When Mo2Se3Te (P3m1) is calculated with LAK (remark: doubtful: it includes the strain energy of another functional's geometry), the formation energy per atom is -0.5 eV atom⁻¹. We ran PET-OMat-S (machine-learned potential) on TiNi3 (I4/mmm) and found that its formation energy per atom is -0.4 eV atom⁻¹. As measured, TiNi3 (hexagonal, P63/mmc) has a formation enthalpy of -139.3 kJ/mol, or -0.3609 eV/atom (298 K). We ran PET-MAD-S 1.6 (machine-learned potential) on Ga2PSb (P3m1) and found that its formation energy per atom is -0.3 eV atom⁻¹. We ran PBE+U on NaNiTi2F11 (C2/m) and found that its formation energy per atom is -3.4 eV atom⁻¹. We ran AM05 on Ag6Si (P4/mmm) and found that its formation energy per atom is 0.1 eV atom⁻¹. When Nb2AgO6 (P-1) is calculated with LDA (remark: doubtful: it includes the strain energy of another functional's geometry), the formation energy per atom is -2.4 eV atom⁻¹. When CdMg3O4 (R-3m) is calculated with vdW-DF-C09 (remark: doubtful: it includes the strain energy of another functional's geometry), the formation energy per atom is -2.5 eV atom⁻¹. We ran PBEsol on Sn3As2Se6 (P-3) and found that its formation energy per atom is -0.2 eV atom⁻¹. We ran optB88-vdW on Pd2SiGe2 (R3m) (remark: doubtful: it includes the strain energy of another functional's geometry) and found that its formation energy per atom is 0.2 eV atom⁻¹. We ran r2SCAN+SOC on Sr3C (Cmme) (remark: doubtful: it includes the strain energy of another functional's geometry) and found that its formation energy per atom is 0.5 eV atom⁻¹. When C4N5S3 (P-1) is calculated with rVV10, the formation energy per atom is 0.3 eV atom⁻¹. When C7H8O2Te (P-1) is calculated with LDA (remark: doubtful: it includes the strain energy of another functional's geometry), the formation energy per atom is -0.2 eV atom⁻¹. We ran OFR2 on C18H12N2Se2 (P-1) (remark: doubtful: it includes the strain energy of another functional's geometry) and found that its formation energy per atom is 0.0 eV atom⁻¹. We ran PET-OMat-S (machine-learned potential) on Pd12AuPb3 (P4/mmm) and found that its formation energy per atom is -0.2 eV atom⁻¹. We ran MACE-MPA-0 (machine-learned potential) on CsLiAg4Bi2 (P3m1) and found that its formation energy per atom is -0.1 eV atom⁻¹. We ran optPBE-vdW on Nb2RhCu3Al2 (P3m1) (remark: doubtful: it includes the strain energy of another functional's geometry) and found that its formation energy per atom is -0.2 eV atom⁻¹.